At the DFT (r2SCAN) level, trigonal Rb₃TlPu₂O₉ (#164) shows a hull distance of 87 meV/atom, an energy of cohesion of 4.57 eV per atom, a theoretical density of 7.02 g/cm3 and a formation enthalpy with spin-orbit coupling of -2.214 eV per atom. At the DFT (r2SCAN) level, trigonal Hf₁₀Si₇ (#162) shows a modulus of rigidity (G) of 90.3 GPa, a modulus of elasticity in tension of 225 GPa, a ν of 0.24, a theoretical density of 10.7 g/cm3, a bulk modulus B of 147 GPa and a universal elastic anisotropy index of 0.22. According to r2SCAN+rVV10, monoclinic Rb₂Pb₂PaS₆ (#12) has a spectral width of the hyperbolic regime of 0.52 eV and an average imaginary part of the interband relative permittivity (800–2500 nm) of 1.5. According to r2SCAN+rVV10, orthorhombic AuSn₂Bi (#63) has a g(EF) of 0.36 per eV per atom. According to DFT (r2SCAN), cubic Pd₂Zn₃Si (#227) (remark: metallic, and in good metals electrons carry most of the heat) has a Pugh's ratio B/G of 2.95, a longitudinal wave speed cL of 4.92 km/s, a speed of sound (transverse waves) of 2.38 km/s, an average acoustic velocity of 2.68 km/s, a Debye temperature (ΘD) of 326 K and a theoretical minimum κL of 0.90 W/mK. According to DFT (r2SCAN), tetragonal Sr₂Pd₄Ga₃Bi (#115) has a modulus of rigidity (G) of 20.9 GPa, a modulus of elasticity in tension of 57.9 GPa, a ν of 0.38, a theoretical density of 7.96 g/cm3, a bulk modulus B of 82.9 GPa and a universal elastic anisotropy index of 0.37. According to DFT (r2SCAN), tetragonal Cu₂O₂F (#139) has a reflectivity at 450 nm of 36 %, a reflectivity at 550 nm of 56 %, a reflectivity at 633 nm of 61 % and a reflectivity at 650 nm of 61 %. At the DFT (r2SCAN) level, rhombohedral HgSnF₆ (#148) shows a nearest-neighbour bond length d(Sn–F) of 1.98 Å and a nearest-neighbour bond length d(Hg–F) of 2.30 Å. According to DFT (r2SCAN), Sc2Pd4GeSi (Amm2) has a nearest-neighbour bond length d(Pd–Si) of 2.47 Å, a nearest-neighbour bond length d(Pd–Ge) of 2.51 Å, a nearest-neighbour bond length d(Sc–Ge) of 2.81 Å and a nearest-neighbour bond length d(Sc–Si) of 2.81 Å. At the DFT (r2SCAN) level, orthorhombic Mg₈RuCu₂ (#71) shows a magnitude of the Cu quadrupole coupling constant of 5.37 MHz and a highest zero-field quadrupole resonance frequency of the Cu nuclei of 2.70 MHz. According to DFT (r2SCAN), orthorhombic Hf₂TaC₃ (#62) has a plasma frequency of 5.05 eV, an rms band velocity at the Fermi level of 7.56 ×10⁵ m/s, a product of electrical resistivity ρ and carrier mean free path λ of 15.0 ×10⁻¹⁶ Ω m², an ωp,min of 4.84 eV, an ωp,max of 5.36 eV and an electrical resistivity times electron mean free path (ρ·λ) for transport along the best axis of 13.3 ×10⁻¹⁶ Ω m². At the DFT (r2SCAN) level, monoclinic RhAs₂ (#14) shows a modulus of rigidity (G) of 91.6 GPa, a modulus of elasticity in tension of 228 GPa, a ν of 0.24, a theoretical density of 8.01 g/cm3, a bulk modulus B of 145 GPa and a universal elastic anisotropy index of 0.58. Experiment gives it a density of 8.15 g/cm³ (CoSb2 type, X-ray density, X-ray diffraction). At the DFT (r2SCAN) level, hexagonal GdHg₃ (#194) shows a mean Bader atomic volume of gadolinium of 18.4 Å3 and a mean Bader atomic volume of mercury of 25.7 Å3. According to DFT (r2SCAN), tetragonal ScZrAu₂ (#123) has an absorption cross section per unit volume of a small sphere in water from 400 to 700 nm of 25 μm²/μm³ and an absorption cross section per unit volume of a small sphere in water from 700 to 1350 nm of 6.8 μm²/μm³. At the DFT (r2SCAN) level, trigonal CaMgPd₂Al₂ (#164) shows an interband part of Im ε(ω) at a photon energy of 0.5 eV of 26, an interband part of Im ε(ω) at a photon energy of 0.75 eV of 28, an interband part of Im ε(ω) at a photon energy of 1 eV of 15, an interband part of Im ε(ω) at a photon energy of 1.25 eV of 9.9, an interband part of Im ε(ω) at a photon energy of 1.5 eV of 11 and an interband part of Im ε(ω) at a photon energy of 2 eV of 11. At the DFT (r2SCAN) level, CdRuF6 (R-3) shows an electric field gradient Vzz at F of 14.9 ×10²¹ V/m² and a fluorine electric field gradient (EFG) asymmetry parameter of 0.21.